Simulation summary

Crystal & Symmetry & Case & Method & ΔH$_{f}$ [eV/atom] \\
\hline
CaMg2Ga4 & I4/mmm & - & r2SCAN meta-GGA & -0.26 \\
CuHg2AlTe4 & I-42m & - & r2SCAN+rVV10 & -0.27 \\
GdHg$_{3}$ & P6$_{3}$/mmc, hexagonal & - & r2SCAN meta-GGA & -0.42 \\
K$_{2}$ZnSiTe$_{4}$ & I-42m, tetragonal & - & HSE06 hybrid DFT & -0.72 \\
Ni$_{32}$B$_{23}$P & Pm, monoclinic & no spin & r2SCAN meta-GGA & -0.29 \\
CdZn4O5 & Cc & - & r2SCAN meta-GGA & -1.53 \\
Ba$_{6}$Ni$_{5}$O$_{15}$ & R32, rhombohedral & - & r2SCAN meta-GGA & -2.02 \\
ZrMoO4 & P-1 & - & r2SCAN+rVV10 & -2.85 \\